Computed values

Calculations on the gas-phase protonolysis TS for Rh(CH2CHCH2)3 + H2O2 → Rh(CH2CHCH2)2(OOH) + CH3CHCH2 (singlet path) with ωB97X-D3(BJ) yield a Rh-C distance (breaking bond) of 2.27 Å, a Rh-C Mayer bond order (breaking bond) of 0.73, a H-O distance (breaking bond) of 1.24 Å, a H-O Mayer bond order (breaking bond) of 0.40, a Rh-O distance (forming bond) of 2.14 Å and a Rh-O Mayer bond order (forming bond) of 0.41.

Calculations on the reaction toluidine → C7H8N* + H* (by N-H scission, opening one of the surface's Si-O bonds; toluidine = p-toluidine) on methylated a-SiO2 (SiOCH model) with 2.8 Si-CH3 and 1.4 OH per nm² (1.45 nm² cell) with r2SCAN+rVV10 (remark: one patch of a glass that a learned potential made; the slab may have a lower form) yield a H-O distance at the transition state (a bond that the reaction forms) of 1.19 Å, a N-Si distance at the transition state (a bond that the reaction forms) of 1.85 Å, a N-H distance at the transition state (a bond that the reaction breaks) of 1.25 Å, a O-Si distance at the transition state (a bond that the reaction breaks) of 2.23 Å and a lower bound on the transition state's imaginary frequency of 738 cm-1.

Calculations on the initial uptake of (2,4-dimethylpentadienyl)(ethylcyclopentadienyl)ruthenium after the inhibitor (dimethylamino)trimethylsilane (100 Pa; a full layer wherever it stays) on clean Cu(111) vs. methylated amorphous SiO2 as a proxy for SiOCH, with Si-CH3 and OH densities of 2.8 and 1.4 nm⁻² (precursor at 10 Pa) with transition-state theory on r2SCAN+rVV10 (no better than guessing on published processes) (remark: this method missed its lab check on sticking probabilities; first steps on ideal surfaces, not a film's selectivity; one patch of a glass that a learned potential made; the slab may have a lower form; this approach missed its lab check on selectivity; uptake on Cu(111) may be too high; uptake on SiOCH is rough) yield a log10 of the uptake rate on Cu(111) over that on SiOCH (150 °C) of 17.8, a log10 of the uptake rate on Cu(111) over that on SiOCH (250 °C) of 13.5 and a log10 of the uptake rate on Cu(111) over that on SiOCH (350 °C) of 11.2.

Calculations on the gas-phase dissociative electron attachment e⁻ + InMe(OAc) → InMe⁻ + OAc with PBE0-D3(BJ)//ωB97X-D3(BJ) (remark: not checked against measurements) yield a thermochemical threshold energy at 0 K of 2.55 eV.

Calculations on the surface reaction HCOOH(ads) + Cl(ads) → HCOO(ads) + HCl(ads) on Ir(111) with rev-vdW-DF2 (remark: this method missed its lab check; the top lies below the separated reactants or products) yield an activation barrier from the separately adsorbed reactants of 0.35 eV.

With r2SCAN on r2SCAN+rVV10 geometries, we obtain for a Cl atom (bonded to 3 Mo of the surface) of the adsorbed product of the step WCl5 → WCl4* + Cl* on bare Mo(110) surface (coverage 0.89 per nm²) (remark: the product may have lower forms) a Bader charge of Cl (ground state) of -0.63 e, a Bader charge of Cl (with the core hole, counting its charge) of -0.11 e and an adsorbate's gain of Bader electrons with the core hole (which overstates the charge transfer) of 0.55.

Calculations on interstitial H in amorphous In-Ga oxide (In:Ga = 1:5) with DD-PBE0 (remark: a learned potential made the glass; not checked against measurements; in r2SCAN it would probably ionise first at some sites) yield a standard deviation over sites of the lowest single-hop barrier (charge -1, H moves among the metals) of 0.32 eV.

With rev-vdW-DF2, we obtain for the surface reaction MoO(NH)Cl2(ads) → MoONCl2(ads) + H(ads) on the Mo/N-terminated (001) plane of β-Mo2N (remark: this method puts whole depositions too far uphill) a reaction energy (each species adsorbed separately) of 0.10 eV.

Calculations on a single H trapped at an O vacancy in amorphous In–Zn–O with an In:Zn cation ratio of 5:1 (charge +1, with H bonded to In at 1.84 Å, In at 2.03 Å, and 2.88 Å from the nearest O) with DFT-r2SCAN (remark: a learned potential made the glass; this method's wavenumbers just missed their lab check) yield a highest harmonic wavenumber of H of 1409 cm-1 and a Bader charge of H of -0.43 e.

Calculations on the gas-phase reaction GeMe3(NHiPr) → GeMe3 + NHiPr with ωB97M-V//PBE0-D3(BJ) (remark: not checked against measurements) yield a bond dissociation enthalpy at 298 K of 343.5 kJ/mol, a Gibbs energy of reaction at 298 K and 1 bar of 287 kJ/mol, a Gibbs energy of reaction at 500 K and 1 bar of 247 kJ/mol and a Gibbs energy of reaction at 700 K and 1 bar of 208 kJ/mol.

Calculations on an isolated pair of neutral C and Br atoms (lowest electronic state found, relative to the separate atoms) with scalar-relativistic Hartree-Fock (remark: not checked against measurements) yield an interaction energy (0.4 Å apart) of 879.0 eV, an interaction energy (0.45 Å apart) of 632.5 eV, an interaction energy (0.5 Å apart) of 466.4 eV, an interaction energy (0.6 Å apart) of 271.2 eV, an interaction energy (0.7 Å apart) of 168.5 eV and an interaction energy (0.8 Å apart) of 107.2 eV.

With DFT (LDA), we obtain for perovskite CaTiO3 with 4 Ca replaced by Y and 4 Ti by Al in a supercell of 8 formula units (one quasi-random cell, stress-free, space group P1, pseudocubic axes a ≤ b ≤ c, single domain at 0 K and fixed strain) (remark: the same calculation in r2SCAN+rVV10 missed its lab check; the perovskite cell's tilts and polarity may come from its cation order; the cell is polar, so this may be a frozen ferroelectric's response; r2SCAN+rVV10 overestimates undoped CaTiO3's permittivity) a permittivity between fields of ±1 MV/cm (along a) of 32.6, a polarization induced by 1 MV/cm (along a, in the stiffer sense) of 2.79 μC/cm², an energy density stored at 1 MV/cm (along a, in the stiffer sense) of 1.38 J/cm³, a polarization induced by 1 MV/cm (along a, in the softer sense) of 2.82 μC/cm² and an energy density stored at 1 MV/cm (along a, in the softer sense) of 1.40 J/cm³.

With BEEF-vdW on rev-vdW-DF2 geometries, we obtain for an ordered monolayer of the thiol C12H10S (R-SH → RS* + H*, R = biphenyl-4-yl, H* on a surface anion) on bare m-ZrO2(-111) surface (4.51 molecules per nm², 2 per cell) (remark: not checked against measurements; protons moved, so the layer isn't quite the equation's product) a reaction energy per molecule (from the uncoated surface and the gas, negative if favourable) of -1.02 eV.

With DFT-HSE06, we obtain for Sn on Se's site in free-standing monolayer 2H-MoSe2 a most stable charge with Fermi level in mid gap of 0.00 e, a highest stable charge of 1 e and a lowest stable charge of -1 e.

With r2SCAN+rVV10, we obtain for a shorted capacitor of polar (Pca21) Hf0.5Zr0.5O2 (001) between Ir(111) electrodes (8 cation planes thick, ordered alloy, fcc Ir strained to fit the film, abrupt single-domain model, polarization counted from cubic fluorite, at the interface that the polarization points away from) (remark: not checked against measurements; the electrode is strained by up to 6.7%) an areal density of contacts from the film's O to the electrode's Ir of 10.1 per nm², a shortest length of contacts from the film's O to the electrode's Ir of 1.97 Å, a mean length of contacts from the film's O to the electrode's Ir of 2.05 Å, an areal density of contacts from the film's Zr to the electrode's Ir of 13.9 per nm², a shortest length of contacts from the film's Zr to the electrode's Ir of 2.90 Å and a mean length of contacts from the film's Zr to the electrode's Ir of 3.46 Å.

Calculations on the fragmentation pathway [ReO2]⁺ → ReO + [O]⁺ (gas phase) with ωB97M-V//ωB97X-D3(BJ) (remark: not checked against measurements; a ground state's spin is unsure; lacks the spin-orbit correction) yield a dissociation energy at 0 K of 11.03 eV.

Calculations on the boron-vacancy pair (B(C)–Vac(C)) in 4H-silicon carbide (4H polytype, charge 0, spin 1/2, on the quasi-cubic site of C and the quasi-cubic site of C, about C1 symmetry, nucleus: B with 4 Si at 1.92 to 1.96 Å, part of the defect, 3.53 Å from the atom with the most spin) with PBEsol on HSE06 geometries yield an isotropic ¹¹B hyperfine coupling a of -1.06 MHz, an axial ¹¹B hyperfine coupling b (A∥ = a + 2b) of 0.96 MHz, a quadrupole coupling eQVzz/h of ¹¹B of 0.72 MHz and a net spin on the atom (in its Voronoi cell) of 0.008 electrons.

Calculations on an isolated neutral Cs–Pt atom pair (lowest electronic state found, relative to the separate atoms) with scalar-relativistic CCSD(T) (remark: not checked against measurements) yield an interaction energy (0.45 Å apart) of 6291.0 eV, an interaction energy (0.5 Å apart) of 4553.7 eV, an interaction energy (0.6 Å apart) of 2546.5 eV, an interaction energy (0.7 Å apart) of 1474.4 eV, an interaction energy (1 Å apart) of 349.4 eV and an interaction energy (1.1 Å apart) of 220.3 eV.

With r2SCAN+rVV10, we obtain for adsorbed acetic acid on the bare (111) surface of rhodium (coverage 1.01 per nm², intact) a net Bader charge on the adsorbate of 0.00 e and a work function change on adsorption of -1.03 eV.

Calculations on the gas-phase ligand exchange GaF3 + AlH3 → GaHF2 + AlH2F with ωB97X-D3(BJ) yield a Ga-H distance (new bond in the first product) of 1.54 Å, a Ga-H Mayer bond order (new bond in the first product) of 0.97, a Hirshfeld charge on the Ga in the first product of 0.68 e, a Al-F distance (new bond in the second product) of 1.66 Å, a Al-F Mayer bond order (new bond in the second product) of 1.08 and a Hirshfeld charge on the Al in the second product of 0.61 e.

Calculations on charge-compensated Ba-doped tetragonal ZrO2 (P42/nmc) with Ba on 3.12% of cation sites and vacancies on 1.56% of O sites (clamped to the polar phase's (111) plane at +3% biaxial strain, in its own lowest orientation, one quasi-random Zr31BaO63 cell) with r2SCAN+rVV10 (remark: the tetragonal cell is distorted, and is tetragonal only on average) yield an effective coordination number of Ba of 7.5, a mean bond length of Ba of 2.625 Å, an effective coordination number of Zr of 6.3, a mean bond length of Zr of 2.143 Å, an effective coordination number of O of 3.2 and a mean bond length of O of 2.148 Å.

With rev-vdW-DF2, we obtain for Ti(CH3CH(CH3)O) adsorbed on Si/Ti-terminated Ti5Si3(0001) (remark: the program warned about an electronic state) a shortest bond from adsorbate Ti to surface Ti of 2.55 Å, a shortest bond from adsorbate Ti to surface Si of 2.59 Å, a shortest bond from adsorbate O to surface Ti of 2.02 Å, a C-C bond length within the adsorbate of 1.52 Å, a Ti-O bond length within the adsorbate of 2.02 Å and a C-O bond length within the adsorbate of 1.45 Å.

Calculations on dissociative electron attachment to gas-phase Ti(SiCl3)Cl3 yielding Ti(SiCl3)Cl2⁻ + Cl with r2SCAN-D4//ωB97X-D3(BJ) (remark: not checked against measurements) yield a thermochemical threshold energy at 0 K of 1.75 eV.

Calculations on an O atom (neighbours Ga at 1.89 Å (which has 4 O), Ga at 2.00 Å (3 O), In at 2.16 Å (5 O); 2.86 Å from the defect) at an O vacancy (charge 0; the missing O was bonded to 1 Ga and 2 Zn; nearest metals Ga at 1.4 Å, Zn at 1.6 Å, Zn at 2.4 Å, Zn at 3.2 Å and In at 3.5 Å) in amorphous InGaZnO4 of low density (5.24 g/cm³) (1 eV broadening, energy scale calibrated to ZnO's measured peak) with LAK with a full core hole on r2SCAN geometries (remark: such values missed their lab check; a learned potential made the glass) yield an onset of the O K-edge absorption (where the cross-section reaches 0.25 Mb) of 531.71 eV, a centroid of the O K-edge absorption (over 528 to 548 eV) of 538.03 eV, a peak energy of the O K-edge absorption (1st of 2 peaks) of 533.3 eV and a peak energy of the O K-edge absorption (2nd of 2 peaks) of 538.7 eV.